Calculated properties

TiN(111), with a full layer of O in the places of the next N, and H on one O in three, reaction O-H* + SiMe3(NMe2) → O-SiMe3* + HNMe2 (first ligand exchange), 0.93 nm² cell by rev-vdW-DF2//r2SCAN+rVV10 (remark: not checked against measurements) → reactant adsorption energy (negative if bound) -1.12 eV, energy of the separated products relative to the separated reactants -0.66 eV, reaction energy at the most stable site found, from separated reactants to separated products -0.85 eV, reaction energy ΔE, separated reactants → adsorbed products (before desorption) -1.15 eV, desorption energy of the volatile product 0.49 eV
Si(111) terminated with one H per outermost Si atom, etch step (*Si)SiCl3 + Cl(g) → *Si• + SiCl4(g) (Cl• breaking the last Si-Si back bond), periodic surface cell, 1.15 nm² in area by HSE06-D3(BJ)//r2SCAN+rVV10 (remark: not checked against measurements; its electronic state is in doubt; without the halogen atom's spin-orbit coupling) → reactant adsorption energy before reaction (negative means binding) -0.18 eV
amorphous SiO2 (4.1 OH/nm²), etch step (*O)3SiF + HF(g) → (*O)2SiF2 + *OH (HF breaking the Si-O back bond, with a neighbouring group of the surface as the proton's relay), Si site with initial d(Si–F) = 1.59 Å and d(Si–O) = 1.60, 1.63, 1.63 Å, 1.45 nm² supercell by HSE06-D3(BJ)//r2SCAN+rVV10 (remark: not checked against measurements; one patch of a glass that a learned potential made; one site of one small amorphous model; the reference surface relaxed to a lower form; the surface is metastable, as it has a lower form) → reactant adsorption energy before reaction (negative means binding) -0.59 eV, reaction energy from the separated reactants to the product -1.38 eV, reaction energy relative to the separated reactants, at the most favorable site found -1.54 eV
clean silicon (001) 2×1 surface with one germanium atom just beneath the site, reaction AsH3(g) → AsH2* + H* (dissociative adsorption) at the two atoms of one dimer (bare Si and bare Si), slab model with a 2.36 nm² lateral cell by r2SCAN+rVV10 (remark: not checked against measurements) → reactant adsorption energy (negative if bound) -1.03 eV, reaction energy relative to the separated reactants -2.55 eV
clean GaN(000-1)-(2×2) with Ga adatoms, reaction SiH4(g) → SiH3* + H* (dissociative adsorption; SiH3 goes to the Ga adatom and H to the N rest atom) at an adatom and the nearest rest atom (bare Ga and bare N), slab model with a 1.05 nm² lateral cell by rev-vdW-DF2//r2SCAN+rVV10 (remark: not checked against measurements) → reactant adsorption energy (negative if bound) -0.31 eV, reaction energy relative to the separated reactants -2.81 eV
bare α-Al2O3(0001), reaction H2S → SH* + H* (dissociative adsorption), 1.37 nm² cell by r2SCAN+rVV10 (remark: not checked against measurements) → reactant adsorption energy (negative if bound) -1.01 eV, reaction energy relative to the separated reactants -1.47 eV, reaction energy relative to the separated reactants, product at the best site found -1.61 eV
beta-Si3N4 (0001) surface bearing 6.0 NH2 and 6.0 NH per nm², etch step (*N)Si(OH)3 + H2O(g) → *NH + Si(OH)4(g) (H2O breaking the last Si-N back bond; once the site has reacted with 2 H2O), periodic surface cell, 1.50 nm² in area by r2SCAN+rVV10 (remark: not checked against measurements) → reactant adsorption energy before reaction (negative means binding) -0.59 eV, ΔE (separated reactants → separated products) -0.08 eV, reaction energy before product desorption, relative to the separated reactants -1.32 eV, energy to desorb the gaseous product 1.24 eV
4H-SiC(11-20) that is otherwise covered with H, reaction SiF4(g) → SiF3* + F* (dissociative adsorption; SiF3 goes to the C atom and F to the Si atom) at two bonded surface atoms (bare Si and bare C), slab model with a 1.07 nm² lateral cell by RPBE//r2SCAN+rVV10 (remark: not checked against measurements) → reactant adsorption energy (negative if bound) 0.14 eV, reaction energy relative to the separated reactants -1.57 eV
H-covered InP(001)-2×2, reaction InCH3(g) + H* → InH(CH3)* (insertion in a surface bond) at a surface P atom, one H on each dimer, 1.39 nm² cell by rev-vdW-DF2//r2SCAN+rVV10 (remark: not checked against measurements) → reactant adsorption energy (negative if bound) -0.72 eV, reaction energy relative to the separated reactants -0.99 eV
β-Ga2O3(010) without adsorbates, reaction Hf(NMe2)4 → Hf(NMe2)3* + NMe2* (dissociative adsorption), slab model with a 1.37 nm² lateral cell by r2SCAN+rVV10 (remark: not checked against measurements) → reactant adsorption energy (negative if bound) -5.11 eV, reaction energy relative to the separated reactants -6.59 eV, reaction energy relative to the separated reactants, product at the best site found -6.78 eV
hydroxylated HfO2 (monoclinic) (001), 7.6 bridging OH/nm^2, reaction O-H* + Hf(NEtMe)4 → O-Hf(NEtMe)3* + HNEtMe (first ligand exchange), slab model with a 1.06 nm² lateral cell by r2SCAN+rVV10 (remark: not checked against measurements; crowded by its periodic images) → reactant adsorption energy (negative if bound) -2.40 eV
otherwise clean GaAs(111)A-2×2, reaction AsH3(g) + CH3* → AsH2* + CH4(g) (exchange with a surface group; the molecule's H atom bonds to the surface group's C atom, and the rest of the molecule stays on the surface) at a surface Ga atom, neighbouring As site occupied by H, cell area 1.66 nm² by rev-vdW-DF2//r2SCAN+rVV10 (remark: not checked against measurements) → reactant adsorption energy (negative if bound) -0.38 eV, energy of the separated products relative to the separated reactants -0.92 eV, reaction energy ΔE, separated reactants → adsorbed products (before desorption) -1.05 eV, desorption energy of the volatile product 0.13 eV
clean AlN(10-10) surface, etch step CH3F(g) → CH3 (on 1 N) + F (on 1 Al) (CH3F breaking its C-F bond), simulation box with 0.93 nm² in-plane area by rev-vdW-DF2//r2SCAN+rVV10 (remark: not checked against measurements) → E_ads of the reactant (negative if bound) -0.84 eV, reaction energy from separated reactants to product -3.57 eV
clean MgO(100), ligand transfer O* + Hacac → O-H* + acac*, which hands acac to a top Mg atom (originally bonded to 5 O), periodic surface cell, 1.41 nm² in area by rev-vdW-DF2//r2SCAN+rVV10 (remark: not checked against measurements) → reactant adsorption energy before reaction (negative means binding) -0.75 eV, reaction energy from the separated reactants to the product -1.09 eV
Ge(001)-(2×1):Cl, reaction SiH3(g) + Cl* → SiH3Cl(g) (abstraction by a radical) at a surface Ge atom, slab model with a 2.56 nm² lateral cell by RPBE//r2SCAN+rVV10 (remark: not checked against measurements; an electron probably moves on adsorption; the surface has already gained unpaired spins) → reactant adsorption energy (negative if bound) -0.15 eV